First-principles data

With VASP (PBE, rigid bands), we obtain for H|Ge1Si2|H at +3% strain with 15×10¹² electrons per cm² a Stark shift of the gap of 55 meV, a gate voltage of 1.84 V and a capacitance-equivalent thickness of 1.72 nm.

With VASP (PBE, rigid bands), we obtain for Cl|Si2Ge2|H at +1% strain with 12.5×10¹² holes per cm² a Stark shift of the gap of -121 meV.